Ru₃Ga (space group #194) by SevenNet-l3i5 (machine-learned potential) (remark: without LO-TO splitting) -> ω_max(Γ) 223 1/cm
Na2Li4InSb (space group R-3m) by MACE-MPA-0 (machine-learned potential) (remark: without LO-TO splitting) -> ω_max(Γ) 279 1/cm
Mg₂CdHg₂S₅ (space group #119) by PBE+D3 (remark: without LO-TO splitting) -> ω_max(Γ) 365 1/cm
Al₂CS (space group #156) by MACE-MPA-0+D3(BJ) (machine-learned potential) (remark: without LO-TO splitting) -> ω_max(Γ) 726 1/cm
Pt₂GeSi (space group #51) by PET-OMat-S (machine-learned potential) (remark: without LO-TO splitting) -> ω_max(Γ) 331 1/cm
ZrTaN₂ (space group #12) by PET-MAD-S 1.6 (machine-learned potential) (remark: without LO-TO splitting) -> ω_max(Γ) 673 1/cm
ScAlO₃ (space group #12) by rigid-ion Morse (force field) (remark: without LO-TO splitting) -> ω_max(Γ) 867 1/cm
MnCoF₄ (space group #65) by PET-OMat-S (machine-learned potential) (remark: not the ground state; without LO-TO splitting) -> ω_max(Γ) 470 1/cm
InSbSeTe2 (space group R3m) by PET-MAD-S 1.6+D3(BJ) (machine-learned potential) (remark: without LO-TO splitting) -> ω_max(Γ) 188 1/cm
Sc5InN6 (space group C2/m) by MACE-MPA-0+D3(BJ) (machine-learned potential) (remark: without LO-TO splitting) -> ω_max(Γ) 629 1/cm
TiPtSi2 (space group Pmn21) by PET-MAD-S 1.6 (machine-learned potential) (remark: without LO-TO splitting) -> ω_max(Γ) 391 1/cm
MnFeNi (space group #156) by MEAM (force field) (remark: without LO-TO splitting) -> ω_max(Γ) 232 1/cm